formula, symmetry, theory, average Bader charge of Ti [e], average Bader charge of V [e], average Bader charge of C [e], average Bader charge of S [e]
Ti₂V₄C₃S₃, No. 15, r2SCAN, 1.67, 1.43, -1.84, -1.19